{"formula": "bare Cu(111)", "case": "one impact of a neutral 25 eV Xe atom, incident along the normal, on a line that passes 0.71 Å from Cu at the top and 1.90 Å from Cu at the top, slab at 0 K, depths below the host's highest atom, negative above it", "xc": "r2SCAN molecular dynamics", "remark": "one trajectory, not a mean", "projectile depth in the 60 fs snapshot [Å]": -1.11, "projectile depth in the 100.9 fs snapshot [Å]": -0.53, "projectile depth in the 230.2 fs snapshot [Å]": -1.05, "projectile depth in the 334.4 fs snapshot [Å]": -2.92, "projectile depth in the 391.3 fs snapshot [Å]": -4.21, "projectile depth in the 478.9 fs snapshot [Å]": -6.14}
{"formula": "OH-terminated Si(111) (one OH per surface Si atom)", "case": "surface O atom (bonded to 2 H and Si; donating an H bond to Br, donating an H bond to O; 0.1 Å below the adsorbate-free surface's top heavy atom) beside reacted HBr (split into Br (with no bond to the surface) and H (on O)), coverage = 0.87/nm2", "xc": "HSE06 ΔSCF on r2SCAN+rVV10 geometries", "remark": "its lab check passed, but had no case like this; an idealized termination; other products may be lower", "O 1s core ionization energy (relative to the vacuum level of the surface with no adsorbate, calibrated using one experimental peak) [eV]": 538.23}
{"formula": "Ru/Hf(0001) (single adatom, B step, triangular microfacet)", "xc": "transition-state theory on PBEsol", "remark": "the same calculation in r2SCAN+rVV10 missed its lab check on barriers; the adatom is metastable, as it's lower once it enters or rearranges the surface; the prefactor is assumed, and may be tenfold off", "exchange rate per path for step descent at 25 °C [s⁻¹]": 1.7e+07, "exchange rate per path for step descent at 100 °C [s⁻¹]": 2e+08, "exchange rate per path for step descent at 250 °C [s⁻¹]": 3.2e+09, "exchange rate per path for step descent at 400 °C [s⁻¹]": 1.5e+10}
{"formula": "aqueous oxidation of the Ge-Si bond of Ge(OH)2-Si on an edge of a ten-atom cage cut from silicon and capped with H, as on a (100) face, with Si elsewhere (a cluster model of SiGe) by peracetic acid", "case": "stepwise oxidation mechanism, 3 additional explicit waters, etchant concentration 1 mol/L", "xc": "PBE0-D3(BJ)/SMD//B3LYP-D4", "remark": "this method missed its lab check; the change with temperature is unreliable; ωB97M-V's barriers for Ge and SiGe are far above those from measured etch rates", "common logarithm of the transition-state theory (TST) rate per bond per second in 1 molar etchant at 80 °C": -2.3}
{"formula": "Al4Sb3As", "sg": "P-43m", "case": "I on As's site, an ordered alloy", "xc": "DD-RSH-CAM", "remark": "a charge may not be stable", "ZPL energy for hole capture by the +1 charge state [eV]": 1.17, "Franck–Condon relaxation energy on hole trapping by the +1 charge state [eV]": 0.56, "average phonon energy for hole capture in charge state +1 [meV]": 13, "HR factor S, lower limit (h⁺ capture, charge state +1)": 43.5, "classical hole capture barrier (q = +1) [eV]": 0.16, "luminescence peak if a centre of charge +1 captures a hole radiatively [eV]": 0.61}
{"formula": "low-density amorphous InGaZnO₄ (5.24 g/cm³)", "case": "O atom (bonded to 2 Ga and 1 Zn; 3.17 Å from the defect) at interstitial H (charge +1; as a hydroxyl; nearest metals Ga at 2.4 Å, In at 2.6 Å, Zn at 2.7 Å, Ga at 2.9 Å and Zn at 3.4 Å)", "xc": "r2SCAN meta-GGA", "remark": "such values missed their lab check; a learned potential made the glass", "¹⁷O quadrupole coupling C_Q (eQV_zz/h) [MHz]": 4.92, "electric field gradient asymmetry parameter": 0.53}
{"formula": "Ge", "case": "P_Ge-In_Ge complex, at the measured lattice, charge 0, C3v symmetry, local vibrational mode: the 2nd highest of 2", "xc": "HSE06 hybrid DFT", "harmonic vibrational frequency (64-site supercell, single k-point) [cm-1]": 346}
{"formula": "Fe-substituted AlN in the rocksalt structure (Fe cation-site fraction 16.7%)", "case": "0 GPa, Al₄₀Fe₈N₄₈ quasirandom supercell, single configuration", "xc": "HSE06 on r2SCAN+rVV10 geometries", "remark": "not checked against measurements; an electronic state is unsure", "valence band edge relative to the wurtzite VBM, with levels aligned at the anions [eV]": 1.08, "shift of the conduction band minimum from its wurtzite-phase value, referenced to the anions [eV]": -0.80}
{"formula": "SiO₂", "sg": "#92", "case": "α-cristobalite structure, shear system (010)[100], remaining stresses zero", "xc": "r2SCAN meta-GGA", "remark": "past the peak, where the crystal may have given way; past the first instability in r2SCAN", "strain normal to the shear plane at 56.9% shear strain [%]": -16.2}
{"formula": "GaP (110) surface, no adsorbates", "case": "etch step (*P)2(*PH)GaBr → the surface without it + GaBr(g) (GaBr leaving; once the site has reacted with 1 HBr), periodic surface cell, 1.25 nm² in area", "xc": "r2SCAN+rVV10", "zero-point vibrational energy correction to the reaction energy, final state the separated products [eV]": -0.07}
{"formula": "ordered Hf₀.₅Zr₀.₅O₂", "sg": "#65", "case": "Cd_Zr", "xc": "r2SCAN meta-GGA", "remark": "this charge state isn't settled", "Bader charge of the Cd atom in charge state +1 [e]": 1.37, "Bader charge of the Cd atom in charge state -1 [e]": 1.45, "Bader charge of the Cd atom in charge state -2 [e]": 1.37}
{"formula": "amorphous oxide of In and Ga in the atomic ratio 1:1", "case": "O atom (bonded to 3 In; 3.35 Å from the defect) at interstitial H (charge +1; as a hydroxyl; nearest metals In at 2.6 Å, In at 2.6 Å, In at 3.0 Å, In at 3.4 Å and In at 3.4 Å)", "xc": "r2SCAN meta-GGA", "remark": "such values missed their lab check; a learned potential made the glass", "¹⁷O quadrupole coupling C_Q (eQV_zz/h) [MHz]": 5.42, "electric field gradient asymmetry parameter": 0.19}
{"formula": "monoclinic HfO₂", "case": "Y_Hf-W_Hf complex, charge -1, spin 1, about C1 symmetry, nucleus: Y with 7 O at 2.17 to 2.36 Å, part of the defect, 3.31 Å from the atom with the most spin", "xc": "r2SCAN on HSE06 geometries", "∫(ρ↑ − ρ↓) dV over the atom's Voronoi cell [electrons]": 0.002}
{"formula": "reaction Ru(C2H5)Cp(CO)2* + O* → Ru(C2H4)Cp(CO)2* + OH* on Ru(0001)", "xc": "harmonic transition-state theory on optB88-vdW//rev-vdW-DF2", "remark": "the same calculation in rev-vdW-DF2 missed its lab check on barriers; a ligand is bound by another atom than usual; an adsorbate's ring lies on the surface, and has nearly left its metal", "300 °C reverse rate constant per site at unit coverages, log10(k/s⁻¹)": -8.6}
{"formula": "α-Al₂O₃", "case": "Zn_Al-N_O complex, charge-state-specific ground-state geometry", "xc": "HSE06 hybrid DFT", "remark": "not checked against measurements", "defect relaxation volume in charge state -1 at EF = E_VBM [Å3]": 7.9, "relaxation volume in charge state -1 with the Fermi level at the conduction band minimum [Å3]": -0.4}
{"formula": "amorphous In-Zn oxide (In:Zn = 1:5)", "case": "Zn atom (bonded to 4 O; 3.32 Å from the defect) at an O vacancy (charge +2; the missing O was bonded to 4 Zn; nearest metals Zn at 1.9 Å, Zn at 2.2 Å, Zn at 2.5 Å, Zn at 2.5 Å and Zn at 3.3 Å)", "xc": "r2SCAN meta-GGA", "remark": "such values missed their lab check; a learned potential made the glass", "⁶⁷Zn quadrupolar coupling constant C_Q [MHz]": -7.5, "electric field gradient asymmetry parameter": 0.35}